With PBEsol ΔSCF on r2SCAN+rVV10 geometries, we obtain for a surface Zr atom (bonded to 6 O, and to N of the adsorbate; 1.0 Å below the adsorbate-free surface's top heavy atom) beside the adsorbed product of the step O-H* + ZrCp(NMe2)3 → O-Zr(C5H5)(NMe2)2* + HNMe2 on surface-hydroxylated m-ZrO₂(001) (7.5 OH_br/nm²) (adsorption density 0.93 nm⁻²) (remark: its lab check passed, but had no case like this; the product may have lower forms; less sure for a transition metal in a compound) a Zr 3d5/2 core-level shift with respect to the substrate line of -0.09 eV.